At the r2SCAN level, the Mn-Cu-Ga compound MnCuGa (Cmcm, no. 63) shows a density of 7.48 g/cm³, an energy relative to competing phases of 30 meV per atom, a cohesive energy E$_{c}$ of 3.48 eV atom⁻¹ and a DOS at the Fermi level of 0.22 per eV per atom. At the PBE level, cesium nickel chromium fluoride (CsNiCrF$_{6}$) (F-43m, no. 216) shows a density of 4.39 g/cm³ and a cohesive energy E$_{c}$ of 4.11 eV atom⁻¹. When CuMn2O4 (Fd-3m) is measured, the density is 5.01 g/cm³. According to r²SCAN+U, tetragonal spinel copper manganite has a density of 5.34 g/cm³ and a DOS at the Fermi level of 0.309 per eV per atom. At the r2SCAN level, yttrium cobalt boride (YCo$_{4}$B) (P6/mmm, no. 191) (non-spin-polarized) shows a density of 7.86 g/cm³, a cohesive energy E$_{c}$ of 4.94 eV atom⁻¹ and a DOS at the Fermi level of 1.084 per eV per atom. In the lab, Rb2Te (phase not stated) shows a density of 3.62 g/cm³ (pycnometric). According to r²SCAN+rVV10, α-Rb2Te (Pnma) has a density of 3.68 g/cm³, an energy relative to competing phases of -153 meV per atom and a cohesive energy E$_{c}$ of 2.59 eV atom⁻¹. At the r²SCAN+rVV10 level, iron tantalum telluride (FeTa$_{4}$Te$_{4}$) (Ibam, no. 72) shows a density of 9.09 g/cm³, an energy relative to competing phases of -49 meV per atom, a cohesive energy E$_{c}$ of 5.75 eV atom⁻¹ and a DOS at the Fermi level of 0.25 per eV per atom. According to r2SCAN, the Na-Li-Ba compound NaLiBa$_{2}$ (Pm-3m, no. 221) has a density of 2.62 g/cm³, an energy relative to competing phases of 29 meV per atom, a cohesive energy E$_{c}$ of 1.67 eV atom⁻¹ and a DOS at the Fermi level of 1.42 per eV per atom. At the r2SCAN level, CuAs2P2Br (P-1) shows a density of 4.28 g/cm³, an energy relative to competing phases of 15 meV per atom and a cohesive energy E$_{c}$ of 3.14 eV atom⁻¹. At the r2SCAN level, ZnB₂S₄ (Pc, monoclinic) shows a density of 3.25 g/cm³ and a cohesive energy E$_{c}$ of 4.25 eV atom⁻¹. At the r²SCAN+U level, potassium cobalt iron oxide (K$_{4}$Co$_{3}$FeO$_{8}$) (P-4, no. 81) shows a density of 3.58 g/cm³ and an energy relative to competing phases of 13 meV per atom. At the r2SCAN level, Mn6FeAlSi2 (Cmcm) shows a density of 6.01 g/cm³, a cohesive energy E$_{c}$ of 3.90 eV atom⁻¹ and a DOS at the Fermi level of 0.38 per eV per atom. In experiments on Li2TeO4 (tetragonal, distorted inverse spinel, P4122), the density is 4.48 g/cm³ (measured density). According to r²SCAN+rVV10, lithium tellurate (Imma, no. 74) has a density of 4.56 g/cm³, an energy relative to competing phases of 51 meV per atom and a cohesive energy E$_{c}$ of 4.13 eV atom⁻¹. According to r2SCAN, NaBa$_{2}$CmTe$_{4}$ (I4/mmm, no. 139) has a density of 5.57 g/cm³, an energy relative to competing phases of 80 meV per atom and a cohesive energy E$_{c}$ of 3.98 eV atom⁻¹. When CuF2 (P21/c) is measured, the density is 4.85 g/cm³. According to r²SCAN+D4, monoclinic CuF2 (P21/c) has a density of 4.94 g/cm³ and an energy relative to competing phases of -210 meV per atom. In the lab, FeF3 (D0_12, R-3c) shows a density of 3.52 g/cm³. According to r²SCAN+U, iron(III) fluoride (Cmcm, no. 63) has a density of 3.47 g/cm³. At the r2SCAN level, LiBeBO$_{3}$ (P2$_{1}$, no. 4) shows a density of 2.91 g/cm³, an energy relative to competing phases of -2 meV per atom and a cohesive energy E$_{c}$ of 6.05 eV atom⁻¹.